Nb substituting for Ni in L12 Ni3Ge in Pm-3m (1 in 24) was studied in rev-vdW-DF2, where its density of electronic states g(E) within roughly 0.4 eV on either side of the Fermi level equals 0.677 states/eV per atom.
A neutral C self-interstitial (Cᵢ) in Ru₂YGeC in Cmcm, orthorhombic (30-atom supercell) was studied in HSE06, where its density of electronic states g(E) within roughly 0.4 eV on either side of the Fermi level equals 0.353 states/eV per atom.
A neutral N vacancy (V_N) in BiInCa₂N in P4/mmm, tetragonal (30-atom supercell) was studied in HSE06, where its density of electronic states g(E) within roughly 0.4 eV on either side of the Fermi level equals 0.142 states/eV per atom.
Within HSEsol, substitutional P on the N site (P_N) (site 2 of 7) in TiZr₅HfN₇ in Cm, monoclinic (1-in-21 replacement) is found to have a density of electronic states g(E) within roughly 0.4 eV on either side of the Fermi level of 0.294 states/eV per atom.
Within PBEsol, substitutional Au on the Co site (Au_Co) (next to 8 Co and 4 Fe) in Ni₂Co₂Fe in I4mm, tetragonal (1-in-18 replacement) is found to have a density of electronic states g(E) within roughly 0.4 eV on either side of the Fermi level of 1.099 states/eV per atom, a spin polarization near the Fermi level of -46.47 %, a net spin magnetic moment per cell of 61.54 Bohr magnetons and a highest spin magnetic moment among all atomic sites of 2.580 Bohr magnetons.
A neutral Co vacancy (V_Co) in CoMgB in P4/nmm, tetragonal (24-atom supercell) was studied in r²SCAN, where its density of electronic states g(E) within roughly 0.4 eV on either side of the Fermi level equals 0.300 states/eV per atom.
Within r2SCAN+SOC, SnRhIrLaP in P4/nmm, tetragonal is found to have a density of electronic states g(E) within roughly 0.4 eV on either side of the Fermi level of 0.428 states/eV per atom.
Co substituting for Fe (3-fold site) in Fe2SnBiO6 in R3 (1 in 8) was studied in r²SCAN (remark: not the ground state), where its density of electronic states g(E) within roughly 0.4 eV on either side of the Fermi level equals 0.325 states/eV per atom, its spin polarization near the Fermi level equals -99.98 %, its net spin magnetic moment per cell equals 35 Bohr magnetons and its highest spin magnetic moment among all atomic sites equals 3.892 Bohr magnetons.
Substitutional Ge on the Cu site (Ge_Cu) in L12 CuAu₃ (1-in-8 replacement) was studied in HSE06, where its density of electronic states g(E) within roughly 0.4 eV on either side of the Fermi level equals 0.266 states/eV per atom.
C15 V₂Ta was studied in PBEsol, where its density of electronic states g(E) within roughly 0.4 eV on either side of the Fermi level equals 1.304 states/eV per atom.
Within PBEsol, a neutral Ca vacancy (V_Ca) in AlAuCa in Pnma, orthorhombic (24-atom supercell) is found to have a density of electronic states g(E) within roughly 0.4 eV on either side of the Fermi level of 0.456 states/eV per atom.
ordered CaAs₀.₂₅P₁.₇₅ in Cm, monoclinic was studied in HSE06, where its density of electronic states g(E) within roughly 0.4 eV on either side of the Fermi level equals 0.134 states/eV per atom.
Au₄Ta in I4/m, tetragonal was studied in HISS+SOC, where its density of electronic states g(E) within roughly 0.4 eV on either side of the Fermi level equals 0.443 states/eV per atom.
Si₄CGe₃ in P-4m2, tetragonal was studied in LDA, where its density of electronic states g(E) within roughly 0.4 eV on either side of the Fermi level equals 0.087 states/eV per atom.
A neutral Nb vacancy (next to 2 Cu, 10 Nb and 2 Ni) in Nb6NiCu in I4/mmm (32-atom cell) was studied in PBEsol, where its density of electronic states g(E) within roughly 0.4 eV on either side of the Fermi level equals 0.975 states/eV per atom.
Within r2SCAN-L, Nb3N in Pnma is found to have a density of electronic states g(E) within roughly 0.4 eV on either side of the Fermi level of 0.518 states/eV per atom.